DFT results

Zn in fcc Cu (at the Σ3 (112)[1-10] STGB) (substitutional solute on the Cu site, 3.19 atoms nm⁻²) was studied in r2SCAN, where its shortest Zn–Cu interatomic distance equals 2.52 Å, its zinc solute charge by Bader partitioning equals 0.26 e and its segregation-induced normal expansion of the grain boundary, relative to the undecorated boundary equals 0.05 Å.